Formula  Space group  Case  Theory  Change in total cell magnetisation on addition of one helium atom [μ_B]
Zr3ZnC  Cmcm, no. 63  helium interstitial defect (He_{i})  r2SCAN  0.00